Crystal  Case  Method  Remark  s-projected atomic spin population (PAW sphere) [electrons]
amorphous multicomponent oxide with In, Ga and Zn cations in a mole ratio of 2:3:1  H atom (neighbours Ga at 1.82 Å (which has 4 O), In at 1.87 Å (5 O); nearest O at 2.50 and 2.65 Å) at an O vacancy holding one H (charge 0; as H on metal; the missing O was bonded to 1 In and 2 Ga; nearest metals Ga at 1.7 Å, In at 2.2 Å, Ga at 2.4 Å, Ga at 3.4 Å and Ga at 3.8 Å)  HSE06 on r²SCAN geometries  a learned potential made the glass; this form is never the stable one in HSE06  0.004
a-Ga-Zn-O (cation ratio Ga:Zn = 2:1)  H atom (neighbours Ga at 1.67 Å (which has 4 O), Zn at 1.86 Å (4 O); nearest O at 2.43 and 2.50 Å) at an O vacancy holding one H (charge 0; as H on metal; the missing O was bonded to 2 Ga and 2 Zn; nearest metals Ga at 1.8 Å, Ga at 2.0 Å, Zn at 2.1 Å, Zn at 2.7 Å and Zn at 2.8 Å)  HSE06 on r²SCAN geometries  a learned potential made the glass; this form is never the stable one in HSE06  0.037